DFT results

PET-OMAD-S (machine-learned potential) gives half-Heusler HfNiSi a polycrystalline longitudinal sound velocity of 5.351 km/s, an aggregate shear-wave velocity VS of 2.981 km/s and a Debye temperature from elastic wave velocities of 394.8 K.
PBEsol predicts that erlichmanite (osmium disulfide) has a polycrystalline longitudinal sound velocity of 6.619 km/s, an aggregate shear-wave velocity VS of 3.938 km/s and a Debye temperature from elastic wave velocities of 529.9 K.